Computed values

PET-OMat-S (machine-learned potential) predicts that a neutral Mo interstitial in Mo2S2SeTe in P3m1 (24-atom cell, from the pure elements) (remark: doubtful: it includes the strain energy of another functional's geometry) has a defect formation energy of 3.12 eV.

PET-OMat-S (machine-learned potential) gives a neutral S vacancy (3-fold site) in a sheet of Sc4S3Se3 (20-atom cell, from the pure elements) a defect formation energy of 3.45 eV.

rSCAN gives the neutral V(Te) defect (site 4 of 6) in a sheet of Bi3SbTe6 (20-atom cell, from the pure elements) (remark: doubtful: it includes the strain energy of another functional's geometry) a defect formation energy of 1.96 eV.

PBE+D3(BJ) predicts that a neutral H interstitial in WVS4 in P-6m2 (24-atom cell, from the pure elements) has a defect formation energy of -0.05 eV.